{"compound": "RbGaSbH", "space_group": "P3m1, trigonal", "method": "DFT-HSE06", "calculated band gap [eV]": 1.37}